HSE06 gives a Zr_{Al}-Zr_{Al} pair in wurtzite aluminium nitride (charge -1, spin 1/2, about Cs symmetry, nucleus: Zr with 5 N at 2.10 to 2.79 Å, part of the defect, 2.79 Å from the atom with the most spin) (remark: hardly checked against measurements for such a metal; the orbital term is left out, and may be large; the isotropic part lacks core polarization) an anisotropic component (A∥ − A_iso)/2 of the ⁹¹Zr hyperfine tensor of -14.2 MHz.

LDA predicts that wurtzite Al0.75Sc0.25N with carbon and oxygen impurities occupying 4.17% and 4.17% of the anion sublattice, respectively (zero stress, one Al36Sc12C2N44O2 SQS supercell, coherent switching path through the planar layered-hexagonal structure) (remark: the same calculation in r2SCAN+rVV10 missed its lab check; real films switch at far lower fields) has a forward-switching intrinsic Ec, from the steepest gradient of the energy–polarization path of 11.2 MV/cm and an ideal coercive field from the steepest point of the switching energy profile, backward of 11.6 MV/cm.

r²SCAN gives vacancy-mediated Zn diffusion in molybdenum monocarbide [P-6m2] (on the C sublattice, in a pair with one C vacancy) (remark: not checked against measurements) a solute–vacancy binding energy (positive = attractive) of 0.36 eV.

BEEF-vdW on rev-vdW-DF2 geometries predicts that an ordered monolayer of the carboxylic acid C9H18O2 (R-COOH → RCOO* + ½ H2, R = octyl) on clean Ta-terminated θ-TaN(0001) (coverage 4.48 molecules nm⁻², 1 per surface cell) (remark: not checked against measurements; the uncoated surface has a lower, rebuilt form; a carboxylate has bent over, and binds through its carbon too) has an energy change per molecule on reaction of the gas with the uncoated surface (negative if energy is released) of -2.96 eV.

RPBE//r²SCAN+rVV10 predicts that the reaction O-WF5* + AcOH → O-WF4(OAc)* + HF (co-reactant's ligand exchange; following O-H* + WF6 → O-WF5* + HF; the grafted W is bonded to one O of the surface) on α-cristobalite SiO2(101) with a single-silanol density of 4.9 nm⁻² (cell area 1.63 nm²) (remark: r2SCAN+rVV10 missed its lab check on barriers; a lower path may exist) has an E(TS) − E(adsorbed reactants) of 1.34 eV, a transition state energy ETS referenced to the non-interacting reactants of 1.09 eV, an activation barrier for the reverse reaction, starting from the adsorbed products of 0.48 eV and an overall kinetic barrier (largest E_later − E_earlier over all pairs of states, counting desorption) of 1.34 eV.

RPBE gives a single Nb adatom at an A step (with a square microfacet) of Ag(111) (remark: the same calculation in r2SCAN+rVV10 missed its lab check on barriers; the adatom is metastable, as it's lower once it enters or rearranges the surface) an upper-terrace diffusion barrier (hopping) of 0.041 eV, a diffusion barrier for hopping along the lower step edge of 0.326 eV, a step-edge crossing barrier for a downward hop, referenced to the adatom at the upper edge of 0.637 eV, a ΔEES for the hopping mechanism, ETS(descent) − ETS(terrace) of 0.627 eV, an energy barrier for an adatom at the upper step edge to descend by exchange with a step-edge atom of 0.014 eV and an ESB for descent by exchange (descent transition state relative to terrace transition state) of 0.003 eV.

r²SCAN predicts that an O atom (bonded to 2 Ga and 1 Zn; 2.88 Å from the defect) at an O vacancy holding two H (charge 0; as two H on metals; the missing O was bonded to 1 In and 2 Ga; nearest metals In at 1.9 Å, Ga at 2.0 Å, Ga at 2.5 Å, Ga at 3.2 Å and Ga at 3.6 Å) in amorphous In-Ga-Zn oxide (In:Ga:Zn = 2:3:1) (remark: such values missed their lab check; a learned potential made the glass; includes a lasting rearrangement of the glass) has a C_Q(¹⁷O) of 5.18 MHz and a ηQ of 0.39.

r²SCAN predicts that tetragonal (P42/nmc) Hf0.25Zr0.75O2 with Al on 12.5% of the cation sites and compensating vacancies on 3.12% of the O sites (stress-free, one quasi-random Zr21Hf7Al4O62 cell) (remark: the same calculation in r2SCAN+rVV10 missed its lab check; the tetragonal cell is distorted, and is tetragonal only on average) has a direction-averaged clamped-strain static permittivity of 26.7, a smallest principal component of the clamped static dielectric tensor of 21.7, a second-largest principal static permittivity at constant strain of 27.8 and a largest principal low-frequency dielectric constant, clamped (fixed strain) of 30.5.

PBEsol on HSE06 geometries predicts that a Sn_{Hf} center in zircon-type hafnium(IV) silicate (charge -1, spin 1/2, about D2d symmetry, nucleus: Hf with 8 O at 2.08 to 2.32 Å, 3.61 Å from the atom with the most spin, mean of 4 alike) (remark: this charge is never the stable one) has a net spin within the atom's Voronoi cell of 0.003 electrons.

HSE06 on r²SCAN geometries predicts that an O atom (bonded to 2 Ga and 1 Zn; 2.53 Å from the defect) at an O vacancy holding one H (charge -1; as H on metal; the missing O was bonded to 1 In, 1 Ga and 2 Zn; nearest metals In at 1.6 Å, Ga at 1.6 Å, Zn at 2.5 Å, Ga at 2.9 Å and Zn at 2.9 Å) in amorphous indium gallium zinc oxide with an atomic ratio of In:Ga:Zn = 1:1:2 (remark: such values missed their lab check; a learned potential made the glass; metals trap two of the electrons, and in HSE06 such forms are almost never as stable as charge +1) has a C_Q(¹⁷O) of 3.32 MHz.

r²SCAN on HSE06 geometries gives Sc on Hf's site next to Si on Hf's site in monoclinic HfO2 [P21/c] (charge -2, spin 1/2, about C1 symmetry, nucleus: Si with 3 O at 1.66 to 1.68 Å, part of the defect and with the most spin) a net spin within the atom's Voronoi cell of 0.612 electrons.

r²SCAN+rVV10 gives the reaction 1/2 N2(g) → N(surface) on initially clean NiSi(010) (Pnma setting, b the shortest axis) after adsorption of 10.6 N/nm² (1.13 nm² supercell) (remark: not checked against measurements; a rebuilt layer, which a real surface needn't reach; the starting surface has a lower form) a ΔEr averaged over coverage from 0 to this value of -0.98 eV and a mean ΔE_rxn from 7.1 nm⁻² up to this coverage of -0.53 eV.

LAK on r²SCAN geometries gives a Zn atom (bonded to 4 O; 3.68 Å from the defect) at an O vacancy with one H 3.6 Å away (charge -1; as H on metal; the missing O was bonded to 4 Zn; the metals nearest to the vacant site are Zn at 1.6 Å, In at 1.6 Å, Zn at 1.9 Å, Zn at 3.3 Å and Zn at 3.5 Å) in amorphous In-Ga-Zn oxide (In:Ga:Zn = 1:3:6) (remark: such values missed their lab check; a learned potential made the glass; metals trap two of the electrons, and in HSE06 such forms are almost never as stable as charge +1) a nuclear quadrupole coupling constant C_Q of ⁶⁷Zn of 12.2 MHz.

HSE06 on r²SCAN geometries predicts that an O atom (bonded to 2 In and 3 Zn; 2.79 Å from the defect) at an O vacancy with one H 2.4 Å away (charge -1; as H on metal; the missing O was bonded to 1 In and 2 Zn; the metals nearest to the vacant site are Zn at 1.5 Å, Zn at 1.6 Å, In at 2.4 Å, Zn at 2.8 Å and Zn at 2.9 Å) in amorphous indium gallium zinc oxide with an atomic ratio of In:Ga:Zn = 5:1:6 (remark: such values missed their lab check; a learned potential made the glass; it may ionize in a larger cell; metals trap two of the electrons, and in HSE06 such forms are almost never as stable as charge +1) has a C_Q(¹⁷O) of 4.02 MHz.

LAK on r²SCAN geometries predicts that a Ga atom (bonded to 4 O; 3.99 Å from the defect) at an O vacancy holding two H (charge +2; as one H on metal and a hydroxyl; the missing O was bonded to 4 In; nearest metals In at 2.1 Å, In at 2.3 Å, In at 2.5 Å, In at 2.6 Å and Ga at 3.3 Å) in amorphous In-Ga-Zn oxide (In:Ga:Zn = 4:1:1) (remark: such values missed their lab check; a learned potential made the glass) has a ⁷¹Ga QCC (C_Q) of -6.9 MHz.

r²SCAN+rVV10 predicts that a shorted capacitor of polar (Pca21) HfO2 (001) between CoAl(110) electrodes (8 cation planes thick, CsCl-type CoAl strained to fit the film, abrupt single-domain model, polarization counted from cubic fluorite) (remark: the same calculation in HSE06 missed its lab check; the electrode is strained by up to 7.3%) has a Φp (P pointing toward the interface) of 2.15 eV.

DD-RSH-CAM predicts that an Au_{i} center in rutile magnesium difluoride (remark: a further charge may be stable; a lower state may be missing; the carriers may be the host's own; a charge may not be stable; the guest may have taken a host atom's site; this method missed its lab check) has a highest stable charge q of 3 e.

GGA-PBEsol gives the band of the bend of CH bonded to two C and Ru (mixed with the C-C stretch of CH bonded to two C and Ru; the 4th highest in wavenumber of 6 such; one mode per cell) at the reacting site before the step C5H5* → C5H4* + H* (earlier: Cp is adsorbed alone) on bare Ru(0001) (1.0 nm² cell) (remark: not checked against measurements) an out-of-plane IR intensity per cell of 0.0 km/mol.

r²SCAN+rVV10//rev-vdW-DF2 gives solid Al2(OSiMe3)2Cl4 (2 formula units per primitive cell of the P21/c molecular crystal) (remark: the same calculation in rev-vdW-DF2 missed its lab check on differences between like compounds; melting and decomposition are ignored) a log10 of the vapor pressure in Pa at 25 °C of -1.0 and a log10 of the vapor pressure in Pa at 50 °C of 0.4.

r²SCAN+rVV10 predicts that the reaction Ga(CH3)2* → GaCH3* + CH3* (decomposition of an adsorbed fragment; the group's CH3 moves to a surface Ga atom that is three or more bonds from its site, and its Ga atom bonds to a surface Sb atom that is two bonds from its site) at two bonded surface atoms (Ga-CH3 and Sb-Ga(CH3)2) on otherwise clean GaSb(110) (1.58 nm² cell) has a new C-Ga bond length in the product of 1.99 Å and a new Ga-Sb bond length in the product of 2.75 Å.

r²SCAN gives C2/m β-Ga2O3 with 8.33% As-for-Ga substitution (3.2×10²¹ dopants per cm³) (periodic array of neutral dopants, site beside 6 O, at the undoped r2SCAN lattice, a competing form, moved to the site beside 4 O, site symmetry m) (remark: not checked against measurements) an energy relative to the preferred form with site symmetry m of 0.33 eV, a mean bond distance between the arsenic atom and its first neighbours of 1.957 Å, a shortest distance from As to an atom in its first coordination shell of 1.775 Å, a longest first-neighbour distance around the arsenic atom of 2.307 Å and an As displacement from the substitutional site of 0.18 Å.

r²SCAN gives an O atom (bonded to 1 Ga and 2 Zn; 3.18 Å from the defect) at interstitial H (charge +1; as a hydroxyl; nearest metals Zn at 2.3 Å, Zn at 2.5 Å, Ga at 2.6 Å, Zn at 2.8 Å and Zn at 2.9 Å) in amorphous Ga-Zn oxide (Ga:Zn = 1:2) (remark: such values missed their lab check; a learned potential made the glass) a C_Q(¹⁷O) of 4.86 MHz and a ηQ of 0.40.

LAK on r²SCAN geometries predicts that a Zn atom (bonded to 4 O; to 5 O without the defect; 2.46 Å from the defect) at an O vacancy holding two H (charge 0; as two H on metals; the missing O was bonded to 3 In and 1 Zn; nearest metals In at 2.0 Å, In at 2.1 Å, In at 2.4 Å, Zn at 2.7 Å and In at 3.3 Å) in amorphous In-Zn oxide (In:Zn = 2:1) (remark: such values missed their lab check; a learned potential made the glass) has a nuclear quadrupole coupling constant C_Q of ⁶⁷Zn of 30.8 MHz.

r²SCAN+rVV10 predicts that a T-phase (P4mm) BaTiO3 (001) layer between two grounded Pt (001) contacts (17 cation planes, TiO2 termination, platinum (fcc) strained to fit the film, abrupt single-domain model, aluminum replacing every outermost cation at the top interface, P directed toward the top, counting planes from the interface P points away from) (remark: not checked against measurements) has a g(EF) for cation layer 7 of 0.00072 per eV per cation, a g(EF) for cation layer 8 of 2.8e-05 per eV per cation, a g(EF) for cation layer 9 of 0.0034 per eV per cation, a g(EF) for cation layer 10 of 0.00015 per eV per cation, a g(EF) for cation layer 11 of 0.019 per eV per cation and a g(EF) for cation layer 12 of 0.00057 per eV per cation.